Simulation summary

formula & system & method & remark & result \\
\hline
amorphous indium gallium oxide with an atomic In:Ga ratio of 2:1 & In atom (bonded to 5 O; 3.48 Å from the defect) at an O vacancy holding one H (charge -1; as H on metal; the missing O was bonded to 2 In and 1 Ga; nearest metals In at 1.6 Å, Ga at 1.8 Å, In at 2.2 Å, In at 3.5 Å and In at 3.5 Å) & LAK on r²SCAN geometries & such values missed their lab check, which had only other elements; a learned potential made the glass; it may ionize in a larger cell; metals trap two of the electrons, and in HSE06 such forms are almost never as stable as charge +1 & quadrupole coupling C_Q of ¹¹⁵In -229 MHz \\
a-InGaZnO (In:Ga:Zn = 5:1:6) & In atom (bonded to 5 O; 2.98 Å from the defect) at interstitial H (charge +1; as a hydroxyl; nearest metals Zn at 2.4 Å, Zn at 2.4 Å, In at 2.6 Å, Ga at 2.7 Å and In at 2.9 Å) & HSE06 on r²SCAN geometries & such values missed their lab check, which had only other elements; a learned potential made the glass & quadrupole coupling C_Q of ¹¹⁵In 211 MHz \\
a-InGaZnO (In:Ga:Zn = 1:1:4) & In atom (bonded to 6 O; 3.84 Å from the defect) at an O vacancy with one H 3.0 Å away (charge -1; as H on metal; the missing O was bonded to 1 In and 2 Zn; the metals nearest to the vacant site are In at 1.5 Å, Zn at 1.7 Å, Zn at 2.6 Å, Ga at 3.1 Å and Zn at 3.1 Å) & LAK on r²SCAN geometries & such values missed their lab check, which had only other elements; a learned potential made the glass; metals trap two of the electrons, and in HSE06 such forms are almost never as stable as charge +1 & quadrupole coupling C_Q of ¹¹⁵In 100 MHz \\
a-InGaZnO (In:Ga:Zn = 10:1:1) & In atom (bonded to 5 O; 3.51 Å from the defect) at an O vacancy holding one H (charge -1; as H on metal; the missing O was bonded to 3 In and 1 Ga; nearest metals In at 1.8 Å, Ga at 1.9 Å, In at 2.4 Å, In at 2.8 Å and In at 3.4 Å) & HSE06 on r²SCAN geometries & such values missed their lab check, which had only other elements; a learned potential made the glass; it may ionize in a larger cell; metals trap two of the electrons, and in HSE06 such forms are almost never as stable as charge +1 & quadrupole coupling C_Q of ¹¹⁵In -156 MHz \\
a-InGaZnO (In:Ga:Zn = 3:2:1) & In atom (bonded to 5 O; 3.55 Å from the defect) at an O vacancy (charge +2; the missing O was bonded to 1 In and 2 Ga; nearest metals Ga at 1.7 Å, In at 2.3 Å, Ga at 2.9 Å, Ga at 3.0 Å and In at 3.5 Å) & LAK on r²SCAN geometries & such values missed their lab check, which had only other elements; a learned potential made the glass & quadrupole coupling C_Q of ¹¹⁵In -295 MHz \\
a-InGaZnO (In:Ga:Zn = 1:4:1) & In atom (with a share of the trapped electrons; neighbours O at 2.09, 2.14, 2.31 and 2.47 Å; nearest metal Ga at 2.91 Å; 2.96 Å from the defect) at interstitial H (charge -1; as a hydroxyl; nearest metals Ga at 2.4 Å, In at 2.4 Å, Ga at 2.5 Å, Zn at 2.6 Å and Ga at 2.7 Å) & LAK on r²SCAN geometries & such values missed their lab check, which had only other elements; a learned potential made the glass; metals trap two of the electrons, and in HSE06 such forms are almost never as stable as charge +1 & quadrupole coupling C_Q of ¹¹⁵In 236 MHz; field-gradient asymmetry η 0.47 \\
a-InGaZnO (In:Ga:Zn = 2:1:3) & In atom (with a share of the trapped electrons; neighbours O at 2.11, 2.19, 2.26 and 2.57 Å; nearest metal Zn at 2.57 Å; 1.8 Å from the defect) at an O vacancy holding one H (charge -1; as H on metal; the missing O was bonded to 1 In and 2 Zn; nearest metals Zn at 1.2 Å, In at 1.8 Å, Zn at 2.0 Å, Zn at 3.2 Å and Zn at 3.3 Å) & LAK on r²SCAN geometries & such values missed their lab check, which had only other elements; a learned potential made the glass; it may ionize in a larger cell; metals trap two of the electrons, and in HSE06 such forms are almost never as stable as charge +1 & quadrupole coupling C_Q of ¹¹⁵In 430 MHz; field-gradient asymmetry η 0.81 \\
amorphous In-Ga-Zn oxide (In:Ga:Zn = 3:1:1) & In atom (bonded to 6 O; 3.69 Å from the defect) at an O vacancy holding one H (charge -1; as H on metal; the missing O was bonded to 2 In and 1 Ga; nearest metals In at 2.0 Å, Ga at 2.2 Å, In at 2.3 Å, In at 3.4 Å and Ga at 3.6 Å) & DFT (r2SCAN) & such values missed their lab check, which had only other elements; a learned potential made the glass; metals trap two of the electrons, and in HSE06 such forms are almost never as stable as charge +1 & quadrupole coupling C_Q of ¹¹⁵In -244 MHz; field-gradient asymmetry η 0.17 \\
amorphous indium zinc oxide with an atomic In:Zn ratio of 1:3 & In atom (bonded to 6 O; to 5 O without the defect; 3.42 Å from the defect) at an O vacancy holding two H (charge +2; as one H on metal and a hydroxyl; the missing O was bonded to 4 Zn; nearest metals Zn at 1.9 Å, Zn at 1.9 Å, Zn at 2.1 Å, Zn at 3.2 Å and Zn at 3.4 Å) & LAK on r²SCAN geometries & such values missed their lab check, which had only other elements; a learned potential made the glass & quadrupole coupling C_Q of ¹¹⁵In -220 MHz \\
amorphous In-Ga-Zn oxide (In:Ga:Zn = 1:3:2) & In atom (bonded to 6 O; 2.87 Å from the defect) at interstitial H (charge -1; as a hydroxyl; nearest metals Ga at 2.5 Å, Zn at 2.5 Å, Zn at 2.6 Å, Ga at 2.7 Å and In at 2.9 Å) & LAK on r²SCAN geometries & such values missed their lab check, which had only other elements; a learned potential made the glass; metals trap two of the electrons, and in HSE06 such forms are almost never as stable as charge +1; includes a lasting rearrangement of the glass & quadrupole coupling C_Q of ¹¹⁵In 230 MHz \\
amorphous indium zinc oxide with an atomic In:Zn ratio of 5:1 & In atom (bonded to 6 O; 3.86 Å from the defect) at interstitial H (charge -1; as a hydroxyl; nearest metals Zn at 2.5 Å, Zn at 2.6 Å, In at 2.7 Å, In at 2.7 Å and In at 2.8 Å) & HSE06 on r²SCAN geometries & such values missed their lab check, which had only other elements; a learned potential made the glass; it may ionize in a larger cell; metals trap two of the electrons, and in HSE06 such forms are almost never as stable as charge +1 & quadrupole coupling C_Q of ¹¹⁵In 144 MHz \\
amorphous indium zinc oxide with an atomic In:Zn ratio of 1:2 & In atom (bonded to 6 O at 2.06 to 2.46 Å), pristine, quenched model 7 & r²SCAN with semicore states & such values missed their lab check, which had only other elements; a learned potential made the glass & quadrupole coupling C_Q of ¹¹⁵In -278 MHz \\
a-InGaZnO (In:Ga:Zn = 1:2:1) & In atom (bonded to 5 O and 1 H; to 6 O without the defect; 1.97 Å from the defect) at an O vacancy holding one H (charge +1; as H on metal; the missing O was bonded to 2 In, 1 Ga and 1 Zn; nearest metals Zn at 2.0 Å, In at 2.2 Å, In at 2.3 Å, Ga at 2.5 Å and In at 3.3 Å) & HSE06 on r²SCAN geometries & such values missed their lab check, which had only other elements; a learned potential made the glass & quadrupole coupling C_Q of ¹¹⁵In 170 MHz \\
a-InGaZnO (In:Ga:Zn = 4:1:1) & In atom (bonded to 5 O; to 4 O without the defect; 2.72 Å from the defect) at interstitial H (charge -1; as a hydroxyl; nearest metals In at 2.6 Å, In at 2.7 Å, In at 2.7 Å, In at 2.7 Å and In at 2.7 Å) & DFT (r2SCAN) & such values missed their lab check, which had only other elements; a learned potential made the glass; the structure isn't a minimum in HSE06; it may ionize in a larger cell; metals trap two of the electrons, and in HSE06 such forms are almost never as stable as charge +1 & quadrupole coupling C_Q of ¹¹⁵In -239 MHz; field-gradient asymmetry η 0.52 \\
a-InGaZnO (In:Ga:Zn = 2:1:2) & In atom (bonded to 6 O; 3.72 Å from the defect) at interstitial H (charge -1; as a hydroxyl; nearest metals In at 2.7 Å, Zn at 2.7 Å, Zn at 2.7 Å, Ga at 2.9 Å and Zn at 3.0 Å) & HSE06 on r²SCAN geometries & such values missed their lab check, which had only other elements; a learned potential made the glass; metals trap two of the electrons, and in HSE06 such forms are almost never as stable as charge +1; includes a lasting rearrangement of the glass; the sign means little, as η is near 1 & quadrupole coupling C_Q of ¹¹⁵In -292 MHz \\
amorphous In-Ga oxide (In:Ga = 1:1) & In atom (bonded to 5 O; 3.51 Å from the defect) at an O vacancy holding one H (charge -1; as H on metal; the missing O was bonded to 2 In and 2 Ga; nearest metals Ga at 1.9 Å, In at 2.1 Å, In at 2.2 Å, Ga at 2.3 Å and Ga at 3.6 Å) & LAK on r²SCAN geometries & such values missed their lab check, which had only other elements; a learned potential made the glass; metals trap two of the electrons, and in HSE06 such forms are almost never as stable as charge +1 & quadrupole coupling C_Q of ¹¹⁵In 304 MHz \\
amorphous indium zinc oxide with an atomic In:Zn ratio of 1:1 & In atom (with a share of the trapped electrons; neighbours O at 2.15, 2.28, 2.28 and 2.30 Å; nearest metal In at 2.96 Å; 5.11 Å from the defect) at interstitial H (charge -1; as a hydroxyl; nearest metals Zn at 2.6 Å, Zn at 2.6 Å, In at 2.7 Å, In at 2.7 Å and Zn at 3.0 Å) & HSE06 on r²SCAN geometries & such values missed their lab check, which had only other elements; a learned potential made the glass; it may ionize in a larger cell; metals trap two of the electrons, and in HSE06 such forms are almost never as stable as charge +1; includes a lasting rearrangement of the glass; the sign means little, as η is near 1 & quadrupole coupling C_Q of ¹¹⁵In -211 MHz; field-gradient asymmetry η 0.94 \\
amorphous In-Ga-Zn oxide (In:Ga:Zn = 5:1:3) & In atom (bonded to 5 O at 2.07 to 2.29 Å) (the higher in coupling of 2 such), defect-free, quenched sample 6 & LAK on r²SCAN geometries & such values missed their lab check, which had only other elements; a learned potential made the glass & quadrupole coupling C_Q of ¹¹⁵In 194 MHz \\
amorphous-phase InGaZnO$_4$ & In atom (with a share of the trapped electrons; neighbours O at 2.12, 2.13, 2.21 and 2.27 Å; nearest metal In at 2.83 Å; 1.78 Å from the defect) at an O vacancy with one H 3.5 Å away (charge -1; as H on metal; the missing O was bonded to 3 In and 1 Ga; the metals nearest to the vacant site are In at 1.6 Å, In at 1.8 Å, In at 2.2 Å, Zn at 3.5 Å and Ga at 3.6 Å) & DFT (r2SCAN) & such values missed their lab check, which had only other elements; a learned potential made the glass; metals trap two of the electrons, and in HSE06 such forms are almost never as stable as charge +1 & quadrupole coupling C_Q of ¹¹⁵In -133 MHz; field-gradient asymmetry η 0.71 \\
amorphous-phase In$_2$O$_3$ & In atom (bonded to 6 O; 3.30 Å from the defect) at an O vacancy holding one H (charge +1; as H on metal; the missing O was bonded to 4 In; nearest metals In at 2.3 Å, In at 2.4 Å, In at 2.5 Å, In at 2.5 Å and In at 3.0 Å) & DFT (r2SCAN) & such values missed their lab check, which had only other elements; a learned potential made the glass & quadrupole coupling C_Q of ¹¹⁵In -313 MHz; field-gradient asymmetry η 0.28 \\
amorphous indium gallium oxide with an atomic In:Ga ratio of 3:1 & In atom (neighbours O at 2.12, 2.19, 2.21, 2.22 and 2.41 Å; H at 1.85 Å; nearest metal In at 3.03 Å; 1.85 Å from the defect) at an O vacancy holding one H (charge -1; as H on metal; the missing O was bonded to 3 In and 1 Ga; nearest metals In at 2.1 Å, In at 2.2 Å, Ga at 2.5 Å, In at 2.7 Å and In at 3.6 Å) & HSE06 on r²SCAN geometries & such values missed their lab check, which had only other elements; a learned potential made the glass; it may ionize in a larger cell; metals trap two of the electrons, and in HSE06 such forms are almost never as stable as charge +1 & quadrupole coupling C_Q of ¹¹⁵In -80 MHz; field-gradient asymmetry η 0.60 \\
amorphous indium zinc oxide with an atomic In:Zn ratio of 2:1 & In atom (bonded to 5 O; 2.42 Å from the defect) at interstitial H (charge -1; as a hydroxyl; nearest metals Zn at 2.2 Å, In at 2.3 Å, In at 2.4 Å, In at 2.6 Å and Zn at 2.7 Å) & LAK on r²SCAN geometries & such values missed their lab check, which had only other elements; a learned potential made the glass; it may ionize in a larger cell; metals trap two of the electrons, and in HSE06 such forms are almost never as stable as charge +1; includes a lasting rearrangement of the glass & quadrupole coupling C_Q of ¹¹⁵In 225 MHz \\
a-InGaZnO (In:Ga:Zn = 2:3:1) & In atom (bonded to 5 O; 3.86 Å from the defect) at an O vacancy holding one H (charge +1; as H on metal; the missing O was bonded to 2 In, 1 Ga and 1 Zn; nearest metals Ga at 2.1 Å, In at 2.2 Å, Zn at 2.3 Å, In at 2.9 Å and Ga at 3.5 Å) & LAK on r²SCAN geometries & such values missed their lab check, which had only other elements; a learned potential made the glass & quadrupole coupling C_Q of ¹¹⁵In 168 MHz \\
amorphous indium gallium oxide with an atomic In:Ga ratio of 1:5 & In atom (bonded to 6 O; 3.44 Å from the defect) at interstitial H (charge +1; as a hydroxyl; nearest metals Ga at 2.4 Å, Ga at 2.6 Å, Ga at 2.9 Å, Ga at 2.9 Å and In at 3.1 Å) & DFT (r2SCAN) & such values missed their lab check, which had only other elements; a learned potential made the glass; includes a lasting rearrangement of the glass & quadrupole coupling C_Q of ¹¹⁵In -153 MHz; field-gradient asymmetry η 0.70 \\
amorphous In-Ga-Zn oxide (In:Ga:Zn = 1:1:2) & In atom (bonded to 5 O; to 6 O without the defect; 2.47 Å from the defect) at an O vacancy holding one H (charge +1; as H on metal; the missing O was bonded to 1 In, 1 Ga and 2 Zn; nearest metals Ga at 1.8 Å, Zn at 2.2 Å, In at 2.5 Å, Zn at 2.9 Å and Ga at 3.2 Å) & HSE06 on r²SCAN geometries & such values missed their lab check, which had only other elements; a learned potential made the glass & quadrupole coupling C_Q of ¹¹⁵In 447 MHz \\
a-InGaZnO (In:Ga:Zn = 3:1:2) & In atom (with a share of the trapped electrons; neighbours O at 2.18, 2.24 and 2.33 Å; nearest metal Zn at 3.04 Å; 1.95 Å from the defect) at an O vacancy holding one H (charge -1; as H on metal; the missing O was bonded to 3 In; nearest metals In at 1.9 Å, In at 2.2 Å, In at 2.2 Å, Zn at 3.5 Å and Zn at 3.5 Å) & HSE06 on r²SCAN geometries & such values missed their lab check, which had only other elements; a learned potential made the glass; it may ionize in a larger cell; metals trap two of the electrons, and in HSE06 such forms are almost never as stable as charge +1; includes a lasting rearrangement of the glass & quadrupole coupling C_Q of ¹¹⁵In 188 MHz; field-gradient asymmetry η 0.53 \\